Computed values

Sr19In13 (P4/m), (001) surface by RPBE (remark: on the In side of (001), N next to Sr, H to In and Sr) → barrier to splitting gaseous NH3 in RPBE 0.37 eV, barrier to splitting adsorbed NH3 in RPBE 0.89 eV, transition-state energy for splitting NH3 in RPBE 0.37 eV, energy of NH3's fragments side by side in RPBE -0.70 eV
Sc2CO (I41/amd), (100) surface by RPBE (remark: on (100), N next to Sc, H to C and Sc) → barrier to splitting gaseous NH3 in RPBE 0.14 eV, barrier to splitting adsorbed NH3 in RPBE 0.60 eV, transition-state energy for splitting NH3 in RPBE 0.14 eV
Y₄GaTe₃ (P2/c), (101̄) surface plane by RPBE (remark: on (10−1), N next to Y, H to Ga and Y) → barrier to splitting gaseous NH3 in RPBE 0.25 eV, barrier to splitting adsorbed NH3 in RPBE 1.01 eV, transition-state energy for splitting NH3 in RPBE 0.25 eV, energy of NH3's fragments side by side in RPBE -0.67 eV
Be2Al3As3Te2 (Imm2), (100) surface by RPBE (remark: on (100), with the saddle 0.30 eV below the gas) → barrier to splitting gaseous NH3 in RPBE 0.00 eV
La₈Sn₃BiON₂F (P2₁), (101) surface plane by RPBE (remark: on (101), N next to La, H to La and Sn) → barrier to splitting gaseous NH3 in RPBE 0.15 eV, barrier to splitting adsorbed NH3 in RPBE 0.85 eV, transition-state energy for splitting NH3 in RPBE 0.15 eV, energy of NH3's fragments side by side in RPBE -0.98 eV
Y₂Mg₂Si₂Te (R3̄m), (011̄5) surface plane by RPBE (remark: on (01−15), N next to Y, H to Si and Y) → barrier to splitting gaseous NH3 in RPBE 0.24 eV, barrier to splitting adsorbed NH3 in RPBE 1.04 eV, transition-state energy for splitting NH3 in RPBE 0.24 eV, energy of NH3's fragments side by side in RPBE -0.18 eV
CoB (Pnma), (210) surface by RPBE (remark: on (210), N next to B and Co, H to Co) → barrier to splitting gaseous NH3 in RPBE 0.62 eV, barrier to splitting adsorbed NH3 in RPBE 1.28 eV, transition-state energy for splitting NH3 in RPBE 0.62 eV